Crystal; Symmetry; Method; Bulk modulus B0 [GPa]
SrAlIO6; P-31c, no. 163; r2SCAN; 108
Tl3TaSe4; I-43m; r2SCAN+rVV10; 26
CuMn2F9; P-3m1, no. 164; r2SCAN+U; 111
Cr3SeI4Cl3; P3m1, no. 156; r2SCAN+rVV10; 20